Simulation summary

r²SCAN+U gives FeO(OH) (iron(III) oxyhydroxide) (space group P2$_{1}$/c, #14) a density of 4.43 g/cm3 and an energy relative to competing phases of 8 meV/atom. Experimentally, FeO(OH) (orthorhombic) has a density of 4.28 g/cm³. r2SCAN predicts that Ba$_{2}$Fe$_{3}$NiAs$_{4}$ (space group Ibam, #72) has a formation energy of -0.69 eV atom⁻¹. r2SCAN predicts that SrNb$_{2}$O$_{6}$ (strontium metaniobate) (space group P6$_{3}$/mcm, #193) has a net spin moment of 0.00 μB per atom. rev-vdW-DF2 gives ordered TlI$_{0.5}$Br$_{0.5}$ (space group Fm-3m, #225) a computed band-gap energy of 1.71 eV. r2SCAN gives V$_{2}$Sb (space group I4/mmm, #139) a net spin moment of 0.00 μB per atom. r2SCAN gives LiSrSb (space group P6$_{3}$/mmc, #194) a density of 4.25 g/cm3, an energy relative to competing phases of 7 meV/atom and a cohesive energy of the solid of 3.10 eV atom⁻¹. r²SCAN+rVV10 gives CsK$_{2}$Ag$_{3}$Sb$_{2}$ (space group R-3m, #166) a cell volume per atom of 31.7 Å³/atom. r²SCAN+U gives Rb4Ag2Ti3F20 (space group I-4m2) a cell volume per atom of 20.4 Å³/atom.